Computed values

When an ordered alloy with scandium at a site fraction x = 1/8 on the titanium sublattice of TiN in Fm-3m, no. 225 (neutral Ti7ScN8 cell of symmetry Fm-3m, in tension along [100], other stresses relaxed) is calculated with DFT (r2SCAN), the distance between the Ti-N neighbours that the load stretches most (at 0% tensile strain) is 2.096 Å, the distance between the Ti-N neighbours that the load stretches most (at 1% tensile strain) is 2.117 Å, the distance between the Ti-N neighbours that the load stretches most (at 2.5% tensile strain) is 2.149 Å, the distance between the Ti-N neighbours that the load stretches most (at 5% tensile strain) is 2.203 Å, the distance between the Ti-N neighbours that the load stretches most (at 7.5% tensile strain) is 2.257 Å and the distance between the Ti-N neighbours that the load stretches most (at 10% tensile strain) is 2.311 Å.